First-principles data

Q: What does LAK on r²SCAN geometries give for an O atom (bonded to 1 Ga and 3 Zn; to 1 Ga and 2 Zn without the defect; 3.40 Å from the defect) at an O vacancy (charge +2; the missing O was bonded to 1 In, 2 Ga and 1 Zn; nearest metals Ga at 1.9 Å, Ga at 2.0 Å, Zn at 2.1 Å, In at 2.5 Å and Zn at 3.7 Å) in a-InGaZnO4 at a low density of 5.24 g/cm³ (remark: such values missed their lab check; a learned potential made the glass; includes a lasting rearrangement of the glass)?
A: The ¹⁷O quadrupole coupling C_Q (eQV_zz/h) is -1.43 MHz.